Computed values

the (10-10) eta-TiNi3 surface (non-spin-polarized) was studied in r2SCAN meta-GGA, where its surface energy equals 2.6 J/m2.
the (111) monoclinic Ca2Pt2Ge surface (space group C2/c) was studied in r2SCAN meta-GGA, where its surface energy equals 1.0 J/m2.
the (010) monoclinic Mg3Au6In surface (space group P2_1/m) was studied in r2SCAN meta-GGA, where its surface energy equals 0.8 J/m2.
The (211) surface of Cd2Sb2O7 (space group Fd-3m) was studied in r2SCAN meta-GGA (remark: may be polar), where its surface energy equals 1.8 J/m2.
Within r2SCAN meta-GGA, the (001) orthorhombic VCoAl surface (space group Cmcm) is found to have a surface energy of 2.5 J/m2.
the (10-10) hexagonal Zn2Ti3O8 surface (space group P6_3mc) was studied in r2SCAN meta-GGA, where its surface energy equals 1.2 J/m2.
the (100) orthorhombic Mn3FeGe2 surface (space group Amm2) was studied in r2SCAN meta-GGA, where its surface energy equals 1.1 J/m2.
the (105) orthorhombic La3InTe2 surface (space group Immm) was studied in r2SCAN meta-GGA, where its surface energy equals 0.6 J/m2.
Within r2SCAN meta-GGA, the (211) orthorhombic HoRh4Si2 surface (space group Pnma) is found to have a surface energy of 2.0 J/m2.
Within r2SCAN meta-GGA, the (101) tetragonal BaAg2SiS4 surface (space group I-42m) is found to have a surface energy of 0.5 J/m2.
The (10-1) surface of Cu2O(SO4) (space group C2/m) was studied in r2SCAN meta-GGA, where its surface energy equals 0.3 J/m2.
Within r²SCAN+rVV10, the (210) surface of La3PtI3 (space group I4132) is found to have a surface energy of 0.6 J/m2.